Computed values

Task: estimate the PBEsol ΔSCF on r2SCAN+rVV10 geometries result for a C atom (in a molecule with no bond to the surface; bonded to 3 C and Hf; one of 2 alike) of intact adsorbed Hf(MeCp)2Me(OMe) on amorphous SiO₂ with 4.1 OH groups/nm² (coverage = 0.69/nm2) (remark: its lab check passed, but had no case like this; one small patch, and a learned potential made the glass; the surface is metastable, as it has a lower form).
Answer: C 1s XPS peak position on a binding-energy scale zeroed at the adsorbate-free surface's vacuum level and calibrated with one measured line 290.34 eV

Task: estimate the r2SCAN ΔSCF on r2SCAN+rVV10 geometries result for a C atom (in CO; bonded to O, and to Ru of the surface; one of 2 alike) of the adsorbed product of the step W(CO)5* → W(CO)4* + CO* (earlier: W(CO)6 dissociates at its bond to CO) on bare (0001)-oriented ruthenium surface (coverage = 0.99/nm2) (remark: its lab check passed, but had no case like this; the product may have lower forms).
Answer: binding energy Eb of the carbon 1s level with respect to the Fermi energy after calibration to one experimental line 285.56 eV

Q: What does RPBE ΔSCF on r2SCAN+rVV10 geometries give for a C atom (bonded to 3 H and C; one of 3 alike) of intact adsorbed NEt3 on bare (110)-oriented molybdenum surface (coverage = 0.89/nm2) (remark: its lab check passed, but had no case like this; the hole is probably overscreened in this small cell; a charge-transfer final state, so the main line may lie higher)?
A: The binding energy Eb of the carbon 1s level with respect to the Fermi energy after calibration to one experimental line is 285.73 eV.

Q: What does PBEsol ΔSCF on r2SCAN+rVV10 geometries give for a C atom (bonded to H, N and C, and to Rh of the surface; one of 2 alike) of intact adsorbed pyridine on bare (111)-oriented rhodium surface (coverage = 1.01/nm2) (remark: its lab check passed, but had no case like this)?
A: The binding energy Eb of the carbon 1s level with respect to the Fermi energy after calibration to one experimental line is 284.88 eV.

Q: What does RPBE ΔSCF on r2SCAN+rVV10 geometries give for a C atom (bonded to 2 F and C, and to Ir of the surface) of intact adsorbed hexafluorobutadiene on 0.25 ML O(fcc)/Ir(111)-(2×2) (coverage = 0.98/nm2) (remark: its lab check passed, but had no case like this; at best metastable, as a reacted form is lower; a bond of the surface opens)?
A: The binding energy Eb of the carbon 1s level with respect to the Fermi energy after calibration to one experimental line is 287.57 eV.

Task: estimate the RPBE ΔSCF on r2SCAN+rVV10 geometries result for a C atom (bonded to 3 H and C; one of 3 alike) of intact adsorbed GaEt3 on bare TiN(100) (coverage 0.86 per nm²) (remark: its lab check passed, but had no case like this; the hole is probably overscreened in this small cell).
Answer: binding energy Eb of the carbon 1s level with respect to the Fermi energy after calibration to one experimental line 285.68 eV

Q: What does PBEsol ΔSCF on r2SCAN+rVV10 geometries give for a C atom (in CH3In; bonded to 3 H and In) of reacted InMe3 (split into CH3In (on O) and 2 × CH3 (on Al)) on bare α-Al2O3(0001) (coverage 0.73 per nm²) (remark: its lab check passed, but had no case like this; other products may be lower)?
A: The C 1s XPS peak position on a binding-energy scale zeroed at the adsorbate-free surface's vacuum level and calibrated with one measured line is 289.33 eV.

Q: What does HSE06 ΔSCF on r2SCAN+rVV10 geometries give for a C atom (in C3H9Si; bonded to 3 H and Si; one of 3 alike) of the adsorbed product of the step Si-H* + SiMe3(NMe2) → Si-SiMe3* + HNMe2 on H–Si(110) (one Si–H bond per top-layer atom) (coverage = 0.80/nm2) (remark: its lab check passed, but had no case like this; the product may have lower forms)?
A: The C 1s XPS peak position on a binding-energy scale zeroed at the adsorbate-free surface's vacuum level and calibrated with one measured line is 288.70 eV.